Simulation summary

Formula  Symmetry  Case  Functional  Remark  Density of electronic states g(E) within roughly 0.4 eV on either side of the Fermi level [states/eV per atom]
A15 CoV$_{3}$  -  Pd incorporated on the Co sublattice, 1 in every 8 substituted  r2SCAN+rVV10  doubtful: the average over energy may be far from the value at the Fermi level itself, and can even change the other way  0.996
Sr2CaIr  Pnma  -  LDA  -  0.515